Zn4SeS3 in P-43m, Cl on Se's site, an ordered alloy by DD-RSH-CAM -> distance between Cl and its nearest neighbor Zn in the +1 charge state 2.52 Å, off-centre displacement of the Cl atom at charge +1 0.00 Å, distance between Cl and its nearest neighbor Zn in the -1 charge state 2.29 Å, off-centre displacement of the Cl atom at charge -1 0.78 Å